## V<sub>2</sub>AgGa [P4/mmm]
MACE-MPA-0 (machine-learned potential) results
B<sub>0</sub>: 141 GPa

## full-Heusler Ba<sub>2</sub>AuSb
DFT-r2SCAN results
B<sub>0</sub>: 35 GPa

## Nb2PtPd [P4/mmm]
PET-OMat-S (machine-learned potential) results
B<sub>0</sub>: 203 GPa

## half-Heusler ZrCoAs
PET-OMat-S (machine-learned potential) results
B<sub>0</sub>: 134 GPa

## RbGaPH [P3m1]
PET-MAD-S 1.6 (machine-learned potential) results
B<sub>0</sub>: 41 GPa

## ordered Cd<sub>0.8</sub>Hg<sub>0.2</sub>Se<sub>0.2</sub>Te<sub>0.8</sub> [R3m]
PET-OMat-S (machine-learned potential) results
B<sub>0</sub>: 35 GPa

## Hf<sub>3</sub>TiIn [Imm2]
MACE-MPA-0 (machine-learned potential) results
B<sub>0</sub>: 105 GPa

## LaIrSiP [P4/nmm]
MACE-MPA-0 (machine-learned potential) results
B<sub>0</sub>: 107 GPa

## Sb3O4I [P4/mmm]
DFT-PBEsol results
B<sub>0</sub>: 74 GPa

## HgZnSe2 [Pmc21]
PET-OMat-S (machine-learned potential) results
B<sub>0</sub>: 48 GPa

## Y<sub>2</sub>ZnIn [P4/mmm]
DFT-HSE06 results
B<sub>0</sub>: 62 GPa

## MgCdO2 [R3m]
PET-MAD-S 1.6 (machine-learned potential) results
B<sub>0</sub>: 111 GPa

## Ge<sub>3</sub>Se<sub>2</sub>Te [C2/c]
DFT-PBEsol results
B<sub>0</sub>: 61 GPa

## ordered Al<sub>0.5</sub>Ga<sub>0.5</sub>Se [Cm]
PET-OMat-S+D3(BJ) (machine-learned potential) results
B<sub>0</sub>: 25 GPa

## In<sub>2</sub>SiBi<sub>2</sub> [C2/m]
PET-OMat-S (machine-learned potential) results
B<sub>0</sub>: 38 GPa

## GaAsSiTe [P3m1]
rev-vdW-DF2 results
B<sub>0</sub>: 31 GPa

## RhPt<sub>2</sub>Ga<sub>2</sub> [P-3m1]
DFT (LDA) results
B<sub>0</sub>: 195 GPa

## BaCo2Si2 [I4/mmm]
SevenNet-l3i5 (machine-learned potential) results
B<sub>0</sub>: 70 GPa

## ordered Ag<sub>2</sub>GeTe<sub>2.5</sub>S<sub>0.5</sub> [Cm]
MACE-MPA-0 (machine-learned potential) results
B<sub>0</sub>: 35 GPa

## Be3CdSeTe3 [R3m]
DFT-PBEsol results
B<sub>0</sub>: 55 GPa

## AuAgCu2 [P4/mmm]
PET-OMAD-S (machine-learned potential) results
B<sub>0</sub>: 143 GPa

## La<sub>2</sub>Zn<sub>2</sub>I [P-6m2]
MACE-MPA-0 (machine-learned potential) results
B<sub>0</sub>: 41 GPa

## CaYAu<sub>2</sub>Ge<sub>2</sub> [P-3m1]
HSEsol results
B<sub>0</sub>: 78 GPa

## LiSe<sub>5</sub>S<sub>3</sub> [P1]
rVV10 results
B<sub>0</sub>: 26 GPa

## CaMgGe [F-43m]
DFT-PBEsol results
B<sub>0</sub>: 44 GPa

## YAgNiB<sub>2</sub>C [I-4m2]
DFT-PBEsol results
B<sub>0</sub>: 171 GPa

## HfTa<sub>2</sub>C<sub>2</sub> [Immm]
DFT-HSE06 results
B<sub>0</sub>: 231 GPa

## Cs<sub>2</sub>NaLuI<sub>6</sub> [Fm-3m]
PET-MAD-S 1.6+D3(BJ) (machine-learned potential) results
B<sub>0</sub>: 15 GPa

## LaCoRh [Imma]
PET-OMat-S (machine-learned potential) results
remark: not the ground state
B<sub>0</sub>: 105 GPa

## GaAlBP<sub>3</sub> [P3m1]
DFT (LDA) results
B<sub>0</sub>: 105 GPa

## Li<sub>4</sub>SrBi<sub>2</sub> [R-3m]
DFT-PBEsol results
B<sub>0</sub>: 29 GPa

## TaMoW<sub>6</sub> [P4/mmm]
MACE-MPA-0 (machine-learned potential) results
B<sub>0</sub>: 350 GPa